DFT results

Q: What does r²SCAN+rVV10//rev-vdW-DF2 give for adsorbed CO on the Si-terminated (011) facet of IrSi (axes chosen so that b < a < c) (remark: the same calculation in rev-vdW-DF2 missed its lab check)?
A: The adsorption energy ΔE_ads (exothermic negative) is -1.62 eV and the E_form (ref. CH4(g), H2O(g), H2(g)) is 1.45 eV.

Q: What does rev-vdW-DF2 give for CO on the mixed nitrogen/titanium-terminated TiN (100) surface (remark: this method missed its lab check)?
A: The adsorption energy ΔE_ads (exothermic negative) is -0.85 eV and the E_form (ref. CH4(g), H2O(g), H2(g)) is 1.90 eV.

Task: estimate the r²SCAN+rVV10 result for octafluorocyclobutane adsorbed on bare β-Ga2O3(010) (coverage 0.73 per nm², intact) (remark: not checked against measurements; the surface is metastable, as it has a lower form).
Answer: adsorbate binding energy Eb (more negative = stronger binding) -0.67 eV

Q: What does rev-vdW-DF2//r²SCAN+rVV10 give for C2H2 adsorbed on bare anatase TiO2(101) (coverage 0.86 per nm², intact)?
A: The adsorbate binding energy Eb (more negative = stronger binding) is -0.48 eV.

Q: What does RPA+rSE@PBEsol//r²SCAN+rVV10 give for H2S adsorbed on hydroxylated hexagonal La2O3(0001) with 10.0 OH per nm² (coverage 0.83 per nm², intact) (remark: not checked against measurements; one of several forms of this termination; the surface is metastable, as it has a lower form; at best metastable, as a reacted form is lower in r2SCAN+rVV10)?
A: The adsorbate binding energy Eb (more negative = stronger binding) is -0.49 eV.

Q: What does ωB97M-V//r²SCAN+rVV10 give for NH3/GaN(10-10), clean surface (coverage 1.01 per nm², intact) (remark: not checked against measurements)?
A: The adsorbate binding energy Eb (more negative = stronger binding) is -1.60 eV.

Task: estimate the r²SCAN+rVV10 result for NH2 on the (0001) surface of θ-TaN with a full NH layer in the positions of the next N (coverage 1.12 per nm², intact) (remark: not checked against measurements; the program warned about an electronic state; an idealized termination; at best metastable, as a reacted form is lower in r2SCAN+rVV10; a bond of the surface opens).
Answer: adsorbate binding energy Eb (more negative = stronger binding) -1.03 eV

Q: What does ωB97M-V//r²SCAN+rVV10 give for trisilylamine adsorbed on fluorinated α-Al2O3(0001), with 15.3 bridging F per nm² (coverage 0.73 per nm², intact) (remark: not checked against measurements)?
A: The adsorbate binding energy Eb (more negative = stronger binding) is -0.45 eV.

Q: What does vdW-DF2 give for Ti(OiPr)4 adsorbed on Ru(0001), with a quarter layer of O in hcp hollows (2×2) (coverage 0.57 per nm², intact) (remark: not checked against measurements)?
A: The adsorbate binding energy Eb (more negative = stronger binding) is -1.36 eV.

Q: What does RPBE//rev-vdW-DF2 give for SiH3N(C(CH3)(NCH3))(CH3)* on CoSi2(111) (Si-terminated) (remark: the same calculation in rev-vdW-DF2 missed its lab check)?
A: The adsorption energy ΔE_ads (exothermic negative) is 0.32 eV and the formation energy referenced to gas-phase CH4, NH3, SiH4 and H2 is 5.59 eV.

Q: What does r²SCAN+rVV10 give for propene adsorbed on bare Cu(111) (coverage 1.14 per nm², intact) (remark: this method missed its lab check)?
A: The adsorbate binding energy Eb (more negative = stronger binding) is -0.64 eV.

Q: What does r²SCAN+rVV10 give for Ta(110) with adsorbed NO and no other surface species or termination layer (coverage 0.81 per nm², intact) (remark: this method missed its lab check; at best metastable, as a reacted form is lower in r2SCAN+rVV10)?
A: The adsorbate binding energy Eb (more negative = stronger binding) is -5.25 eV.

Q: What does RPBE//rev-vdW-DF2 give for IrCl3 adsorbed on the Ir (111) facet (remark: the same calculation in rev-vdW-DF2 missed its lab check)?
A: The adsorption energy ΔE_ads (exothermic negative) is -3.06 eV and the formation energy referenced to solid Ir and gas-phase HCl and H2 is -0.22 eV.

Task: estimate the HSE06-D3//r²SCAN+rVV10 result for H2S on F- and NH-terminated β-Si3N4(0001) (6.0 and 6.0 per nm², respectively) (coverage 0.67 per nm², intact) (remark: not checked against measurements).
Answer: adsorbate binding energy Eb (more negative = stronger binding) -0.33 eV

Q: What does optB88-vdW//rev-vdW-DF2 give for HF adsorbed on Si-terminated NbSi2(10-12) (remark: the same calculation in rev-vdW-DF2 missed its lab check)?
A: The adsorption energy ΔE_ads (exothermic negative) is -0.23 eV.

Task: estimate the r²SCAN+rVV10 result for the HfI4/m-HfO2(-111) adsorption system, fluorinated surface with 18.3 fluorine atoms/nm² (coverage 0.76 per nm², intact) (remark: not checked against measurements; the surface is metastable, as it has a lower form; at best metastable, as a reacted form is lower in r2SCAN+rVV10; a bond of the surface opens).
Answer: adsorbate binding energy Eb (more negative = stronger binding) -1.00 eV